DFT results

compound; symmetry; system; method; remark; result
formation of Mo(SiH₃)(OH)Cl₃ from MoOCl₃ and SiH₄ via gas-phase addition; -; -; transition-state theory with Eckart tunneling on ωB97M-V//ωB97X-D3(BJ); "not checked against measurements; may be far slower at low pressure"; "log10 of the reaction probability per collision (100 °C, high-pressure limit) -25.5; log10 of the reaction probability per collision (200 °C, high-pressure limit) -21.3; log10 of the reaction probability per collision (300 °C, high-pressure limit) -18.4; log10 of the reaction probability per collision (400 °C, high-pressure limit) -16.3"
Zn₂SiO₄ with an amorphous structure; -; reaction Zn-O + H2O → Zn-OH + H-O of one molecule with one Zn-O bond, at one 2.07 Å bond picked as typical, with the attacked Zn bonded to 5 O, and the leaving O to 1 Si and 3 Zn at angles of 96°, 117° and 121° to the bond; rev-vdW-DF2 on r²SCAN+rVV10 geometries; "barely checked against measurements; a learned potential made the glass; other bonds change too; probably about 0.2 eV too low, to judge by coupled cluster on molecules; the search is unsure in glasses with a metal; a higher saddle may lie on the way"; "transition-state energy (relative to the free gas and the empty glass) 1.40 eV; activation barrier (from the molecule's lowest state beside the bond) 0.58 eV"
β-Si₃N₄(0001) surface terminated with 6.0 NH₂ and 6.0 NH per nm²; -; "band of the symmetric N-H stretch of NH2 bonded to Si (2 modes per cell) at the reacting site after the step N-MoF5* + NH3 → N-MoF4(NH2)* + HF (earlier: MoF6 binds at N-H and loses F as HF; one surface proton had also moved), 1.5 nm² cell"; r²SCAN+rVV10; the product may have lower forms; "mean length of the stretching bonds 1.011 Å; Cartesian force constant between the bond's two atoms (along the bond) 41.9 eV/Å²"
HfF₄ (100); -; reaction HfH* + 3 F* → Hf vacancy + HfHF3(g) at a top Hf atom (originally bonded to 6 F), 1.52 nm² cell; rev-vdW-DF2//r²SCAN+rVV10; not checked against measurements; desorption energy of the etch product 2.59 eV
hafnium zirconate (HfZrO₄); Pc; nearest-neighbor Hᵢ–Hᵢ pair, polar orthorhombic phase, Hf and Zr in alternate (001) planes, charge 0, C1 symmetry, local vibrational mode: the 3rd highest of 4, mainly a rattling of the whole H2 molecule; r²SCAN; -; "share of the mode's kinetic energy (on one of the defect's two H) 0.84; share of the mode's kinetic energy (on the other of the defect's two H) 0.10"
bare (0001) face of ruthenium; -; "reaction RuO4 → RuO3* + O* at a full inhibitor layer of pyridine (bound by pyridine → pyridine*; 2.5 per nm²), 1.57 nm² cell, gas at 10 Pa"; transition-state theory on r²SCAN+rVV10; "not checked against measurements; an unconfirmed saddle; other bonds change too; with estimated vibrations"; "log10 of the reverse rate constant in s⁻¹ (250 °C) 11.2; log10 of the reaction probability per collision (250 °C) 0.0"
dissociative electron attachment to gas-phase TaOCl yielding O⁻ and TaCl; -; -; r²SCAN-D4//ωB97X-D3(BJ); "not checked against measurements; a ground state's spin is unsure; lacks the spin-orbit correction"; thermochemical threshold energy at 0 K 7.16 eV
4H-carborundum; -; Au_Si center, on the 2b site with 4 C neighbours at a mean 1.89 Å; HSE06; -; lowest stable charge -3 e
OSG (SiCOH) with a Si-CH₂-Si to Si-O-Si ratio of 1:3 (Si₃₂C₁₆O₄₈H₃₂ cell); -; reaction Si-O + HF → Si-F + H-O of one molecule with one Si-O bond, at one 1.62 Å bond picked for a low transition state, with the attacked Si bonded to 3 O and 1 C, and the leaving O to 2 Si at an angle of 127° to the bond, at the transition state; r²SCAN+rVV10; "the glass is a bond-switching model; the attacked bond doesn't fully break"; "Bader charge of the attacked Si 3.15 e; Bader charge of the leaving O -1.58 e; Bader charge of the molecule's F -0.82 e; Bader charge of the transferred H 0.70 e"
non-crystalline In–Ga–Zn oxide with [In]:[Ga]:[Zn] = 5:1:6; -; "In atom (bonded to 5 O; 3.98 Å from the defect) (the lower in coupling of 2 such) at an O vacancy holding two H (charge 0; as two H on metals; the missing O was bonded to 3 In; nearest metals In at 2.0 Å, In at 2.4 Å, In at 2.5 Å, In at 2.6 Å and In at 3.1 Å)"; HSE06 on r²SCAN geometries; "such values missed their lab check, which had only other elements; a learned potential made the glass; includes a lasting rearrangement of the glass"; quadrupole coupling C_Q of ¹¹⁵In -184 MHz
gaseous TiF2(NMe2)2⁺; -; doublet, cation of: bis(dimethylamido)difluorotitanium; ωB97X-D3(BJ); -; N-Ti-N angle 97 degrees
amorphous In-Zn-O with In:Zn = 1:1; -; "Zn atom (neighbours O at 1.97, 1.99, 2.13 and 2.17 Å; H at 1.76 Å; nearest metal Zn at 2.92 Å; 1.76 Å from the defect) at interstitial H (charge 0; as H on metal; nearest metals Zn at 1.7 Å, Zn at 1.8 Å, In at 3.0 Å, In at 3.1 Å and Zn at 3.2 Å)"; HSE06 on r²SCAN geometries; "a learned potential made the glass; the structure isn't a minimum in HSE06; this form is never the stable one in HSE06"; "net s spin on the atom (in its PAW sphere) -0.005 electrons; net p spin on the atom (in its PAW sphere) 0.028 electrons; net d spin on the atom (in its PAW sphere) 0.045 electrons"
transition structure for formation of WHCl₄ and SiHCl₃ via gas-phase ligand exchange of WCl₅ with SiH₂Cl₂; -; doublet path; ωB97X-D3(BJ); -; "W-Cl distance (breaking bond) 2.52 Å; W-Cl Mayer bond order (breaking bond) 0.50; Si-H distance (breaking bond) 1.69 Å; Si-H Mayer bond order (breaking bond) 0.40; W-H distance (forming bond) 1.78 Å; W-H Mayer bond order (forming bond) 0.51"
the aqueous cleavage of the Si-N bond of Si(NH2)2F-N(SiH3)2 (a cluster model of silicon nitride) by H3PO4; -; 3 further explicit waters, etchant at 1 mol/L, associative path; PBE0-D3(BJ)/SMD//B3LYP-D4; "this method missed its lab check; the change with temperature is unreliable; probably overstates the barrier, as another protonated group would leave first; ωB97M-V's Si-N barriers are far below those from measured etch rates"; "log10 of the Eyring rate per bond in s⁻¹ (80 °C, 1 mol/L of etchant) 6.6; log10 of the Eyring rate per bond in s⁻¹ (160 °C, 1 mol/L of etchant) 6.7"
monoclinic HfO2; P21/c; interstitial H next to interstitial H, charge 0, C1 symmetry, local vibrational mode: the highest of 4, mainly a stretch of H-H; r²SCAN; -; "isotope shift of the harmonic wavenumber (D in place of H at both of the defect's H) -1253.1 cm-1; harmonic H/D wavenumber ratio (D in place of H at both of the defect's H) 1.414"
yttrium–antimony neutral-atom pair in isolation; -; lowest electronic state found; scalar-relativistic r²SCAN; -; "highest occupied orbital energy (0.3 Å apart) -4.20 eV; highest occupied orbital energy (0.35 Å apart) -4.49 eV; highest occupied orbital energy (0.4 Å apart) -3.63 eV; highest occupied orbital energy (0.45 Å apart) -4.04 eV; highest occupied orbital energy (0.5 Å apart) -4.73 eV; highest occupied orbital energy (0.6 Å apart) -4.41 eV"
bare TiC(100); -; (dimethylamino)trimethylsilane adsorbed, 1.21 nm² cell; rev-vdW-DF2//r²SCAN+rVV10; not checked against measurements; molecular adsorption energy (negative if bound) -0.95 eV
one Ca atom on free-standing graphene with a divacancy rebuilt as three pentagons and three heptagons; -; -; HSE06+rVV10 on r²SCAN+rVV10 geometries; not checked against measurements; barrier to pass through the sheet from where it lands 8.85 eV
dissociative electron ionisation of isolated Nb(NH₂)₃ (products: Nb(NH₂)₂, NH₂⁺, 2 e⁻); -; -; r²SCAN-D4//ωB97X-D3(BJ); not checked against measurements; thermochemical threshold energy at 0 K 14.84 eV
diamond (carbon); -; nearest-neighbor Cᵢ–Hᵢ pair, charge -1, Cs symmetry, local vibrational mode: the 3rd highest of 7 found about its light atoms, a bend or wag of H across its bond to C; r²SCAN; -; "share of the mode's kinetic energy (on the defect's H) 0.76; share of the mode's kinetic energy (on a C 1.31 Å from the defect's C) 0.10; share of the mode's kinetic energy (on the defect's C) 0.07; share of the mode's kinetic energy (on a nearby C) 0.03; angle of the motion from a ⟨100⟩ direction (for the defect's H) 12 degrees"
amorphous SiO2 with 4.1 OH per nm²; -; reaction O-H* + MoOCl4 → O-MoOCl3* + HCl, 1.45 nm² cell; r²SCAN+rVV10; "one patch of a glass that a learned potential made; the slab has a lower form"; "Bader charge of the reacting Mo atom at the transition state 2.51 e; Bader charge of the reacting Cl atom at the transition state -0.69 e"
InGaZnO₄ in a low-density amorphous state at 5.53 g/cm³; -; "Zn atom (bonded to 4 O; 3.54 Å from the defect) at an O vacancy (charge 0; the missing O was bonded to 1 In, 1 Ga and 1 Zn; nearest metals Zn at 2.2 Å, In at 2.2 Å, Ga at 2.6 Å, Zn at 3.2 Å and Zn at 3.3 Å)"; LAK on r²SCAN geometries; "such values missed their lab check; a learned potential made the glass; it may ionize in a larger cell"; quadrupole coupling C_Q of ⁶⁷Zn 29.9 MHz
(OH + H)/Ge(100)-(2×1) (one pair per dimer, all OH on one side of the row); -; "surface O atom (bonded to H and Ge; level with the surface's top heavy atom; one of 4 alike)"; HSE06 ΔSCF on r²SCAN+rVV10 geometries; -; core-level O 1s binding energy (from the vacuum level, calibrated to one measured line) 536.06 eV
electron-induced dipolar dissociation of gaseous TaCl₄(OSiH₃) into TaCl₄⁺ and SiH₃O⁻; -; -; PBE0-D3(BJ)//ωB97X-D3(BJ); not checked against measurements; thermochemical threshold energy at 0 K 8.68 eV